{"formula": "C10H8Br2CdN2", "sg": "C2/c", "xc": "r²SCAN+rVV10", "hole mass (at 2° from c) [m_e]": 2.4, "hole mass (along b) [m_e]": 17, "hole mass (at 2° from the normal to the bc plane) [m_e]": 33}
{"formula": "C22H27CoO6Ti", "sg": "P1", "xc": "r²SCAN+rVV10", "quadrupole coupling size (Co) [MHz]": 6.78, "highest NQR line (Co) [MHz]": 1.45}
{"formula": "Sc3ZrZn4", "sg": "P4/mmm", "xc": "r²SCAN", "elastic constant (C11) [GPa]": 125, "elastic constant (C12) [GPa]": 68.8, "elastic constant (C13) [GPa]": 72.5, "elastic constant (C33) [GPa]": 124, "elastic constant (C44) [GPa]": 77.6, "elastic constant (C66) [GPa]": 74.2}
{"formula": "BaMn(PO4)F2", "sg": "P21/c", "xc": "HSE", "theoretical least direct gap [eV]": 3.32}
{"formula": "LiRhI4", "sg": "C2/m", "xc": "r²SCAN+rVV10", "nearest neighbours (Rh–I) [Å]": 2.69, "nearest neighbours (Li–I) [Å]": 2.88}
{"formula": "Y4Bi2Sb", "sg": "I-42d", "xc": "r²SCAN+rVV10", "bulk modulus [GPa]": 65}
{"formula": "Pd8Pt2Ge", "sg": "C2/m", "xc": "r²SCAN", "colour CIELAB (L*)": 86, "colour CIELAB (a*)": 1, "colour CIELAB (b*)": 4, "colour CIELAB (C*)": 4}
{"formula": "AuBi2", "sg": "P-3m1", "xc": "r²SCAN+rVV10", "volume [Å³ per atom]": 27.8}